Within HSE, As_Te point defect in suspended monolayer 2H-MoTe2 (remark: not checked against measurements) is found to have a formation energy when neutral (from solid As and solid Te) of 0.98 eV.

Within r²SCAN+rVV10, platinum vacancy in free-standing single-layer 1T-PtSe2 (remark: depends on the cell's size; not checked against measurements) is found to have a formation energy when neutral (from fcc Pt) of 3.50 eV, a formation energy when neutral (Pt-rich) of 3.50 eV and a formation energy when neutral (Se-rich) of 2.44 eV.

an adatom of Ti on free-standing monolayer 1T-SnSe2 was studied in rev-vdW-DF2 (remark: depends on the cell's size; the same atoms are lower as another defect; not checked against measurements), where its formation energy when neutral (from hcp Ti) equals -1.26 eV.

Within r²SCAN+rVV10, monolayer puckered SnSe (free-standing) containing Cl_Se (remark: depends on the cell's size; a lower bound, as the guest's own compounds aren't counted; not checked against measurements) is found to have a formation energy when neutral (Sn-rich, with Cl from Cl2 gas) of -0.51 eV and a formation energy when neutral (Se-rich, with Cl from Cl2 gas) of 0.14 eV.

Within rev-vdW-DF2, Mo substituting for Hf in free-standing monolayer 1T-HfS2 (remark: not checked against measurements) is found to have a formation energy when neutral (from bcc Mo and hcp Hf) of 3.94 eV.

Within rev-vdW-DF2, isolated yttrium adatom on an unsupported 2H-MoSe2 monolayer (remark: the same atoms are lower as another defect; not checked against measurements) is found to have a formation energy when neutral (from hcp Y) of 2.15 eV.

the intralayer S interstitial in freestanding monolayer 2H-WS2 under 2% biaxial tensile strain was studied in rev-vdW-DF2 (remark: the same atoms are lower as another defect; not checked against measurements), where its formation energy when neutral (from α-S) equals 5.41 eV, its formation energy when neutral (W-rich) equals 6.63 eV and its formation energy when neutral (S-rich) equals 5.41 eV.

Within r²SCAN+rVV10, isolated tin adatom on an unsupported 2H-MoS2 monolayer (remark: not checked against measurements) is found to have a formation energy when neutral (from α-Sn) of 2.27 eV.